{"formula": "intermetallic Rh₂CuGa", "sg": "P4/mmm", "xc": "DFT-r2SCAN", "Re(ε) at 633 nm": -1.1, "dielectric loss factor ε″ at 633 nm wavelength": 20}
{"formula": "Ca₂Pt₂Si (calcium platinum silicide)", "sg": "C2/c", "xc": "DFT-r2SCAN", "Re(ε) at 633 nm": 0.63, "dielectric loss factor ε″ at 633 nm wavelength": 14}
{"formula": "La₄SnSiTe₂", "sg": "P2/m", "xc": "r2SCAN+rVV10", "Re(ε) at 633 nm": 7.1, "dielectric loss factor ε″ at 633 nm wavelength": 8.4}
{"formula": "ScCoRuSi (scandium cobalt ruthenium silicide)", "sg": "F-43m", "xc": "DFT-r2SCAN", "Re(ε) at 633 nm": 2.5, "dielectric loss factor ε″ at 633 nm wavelength": 21}
{"formula": "LaZn2Al", "sg": "Cmcm", "xc": "DFT-r2SCAN", "Re(ε) at 633 nm": -2.2, "dielectric loss factor ε″ at 633 nm wavelength": 31}
{"formula": "intermetallic CrCuGa₂", "sg": "P4/mmm", "xc": "DFT-r2SCAN", "Re(ε) at 633 nm": 13, "dielectric loss factor ε″ at 633 nm wavelength": 27}
{"formula": "Ba4PtAg2", "sg": "C2/m", "xc": "DFT-r2SCAN", "Re(ε) at 633 nm": -4.0, "dielectric loss factor ε″ at 633 nm wavelength": 11}
{"formula": "intermetallic Ag₁₄InBi", "sg": "P4/mmm", "xc": "DFT-r2SCAN", "Re(ε) at 633 nm": -19, "dielectric loss factor ε″ at 633 nm wavelength": 11}
{"formula": "intermetallic Rh₄CuGa₃", "sg": "R-3m", "xc": "DFT-r2SCAN", "Re(ε) at 633 nm": 1.3, "dielectric loss factor ε″ at 633 nm wavelength": 17}
{"formula": "intermetallic HfAgGa₂", "sg": "P4/mmm", "xc": "DFT-r2SCAN", "Re(ε) at 633 nm": 3.3, "dielectric loss factor ε″ at 633 nm wavelength": 26}
{"formula": "Zr2TiZn5", "sg": "I4/mmm", "xc": "DFT-r2SCAN", "Re(ε) at 633 nm": -1.3, "dielectric loss factor ε″ at 633 nm wavelength": 22}
{"formula": "Y₂InAs (yttrium indium arsenide)", "sg": "Cmcm", "xc": "r2SCAN+rVV10", "Re(ε) at 633 nm": 4.3, "dielectric loss factor ε″ at 633 nm wavelength": 14}